Calculated properties

vdW-DF2 gives Rh5Ni (P4/mmm) a calculated VBM–CBM gap of 0.0 eV.

r²SCAN gives the neutral Si vacancy (site 5 of 6) in ordered Sn0.5Si1.5GeC (Pm, No. 6) (32-atom cell) a maximum atomic displacement in the host lattice of 0.576 Å.

r2SCAN+rVV10 predicts that the (010) surface of Ni3AgSn3 (Cm, No. 8) (4.1 Å film) (remark: doubtful: it includes the strain energy of another functional's geometry) has a surface formation energy of 1.3 J m-2.

LDA gives Y6PdCu5 (Cmmm) an average DOS within approximately ±0.4 eV of the Fermi level of 0.705 states/eV per atom.

HSE06 predicts that the (11-20) surface of PdNi (P3m1) (6.6 Å film) has a workfunction of 4.5 eV.

SOGGA gives Hf2Cr3Al (R-3m, No. 166) an average DOS within approximately ±0.4 eV of the Fermi level of 1.088 states/eV per atom.

TM predicts that the (101) surface of CsRh2As2 (I4/mmm, No. 139) (3.8 Å film) (remark: doubtful: it includes the strain energy of another functional's geometry) has a surface formation energy of 1.1 J m-2.

HISS predicts that a substitutional Ba impurity at the Ca site in CaTi2O4 (Cmcm, No. 63) (1 in 6) has an average DOS within approximately ±0.4 eV of the Fermi level of 0.047 states/eV per atom.

r2SCAN+rVV10 predicts that the (010) surface of Cs2AgCuO4 (Amm2, No. 38) (10.4 Å film) has a VBM depth below vacuum of 3.7 eV.

r²SCAN gives the neutral P vacancy in cobalt phosphosulfide (Pmn2_1, No. 31) (24-atom cell, from the pure elements) a ΔE_f of 3.3 eV.

HSE06 gives the (110) surface of Ti5Mo (P-1) (7.9 Å film) a calculated VBM–CBM gap of 0.0 eV.

PBEsol gives Pb4CdSeSTe3 (Cm, No. 8) (remark: doubtful: the gap is so narrow that the bands may be inverted) an electron effective mass of 0.15 m_e.

r²SCAN gives a substitutional C impurity at the N site in Ga2NP (P-4m2, No. 115) (1 in 8) a lattice constant a of 3.520 Å, a lattice parameter c of 9.946 Å, a ⟨d⟩ from the doped site to its 4 NNs of 2.003 Å and a relative change in volume per atom of 0.237 %.

PBEsol predicts that LaYAgAl (P4mm, No. 99) has a softest optical mode frequency at q = 0 (negative if unstable) of 77.38 cm^-1.

r²SCAN gives the (11-20) surface of Nb2CSb (R-3m) (6.5 Å film) a workfunction of 4.1 eV.

PET-MAD-S 1.6 (machine-learned potential) gives ZrTi6Sb6 (P6/mmm, No. 191) a cell volume per atom of 20 Å³ per atom.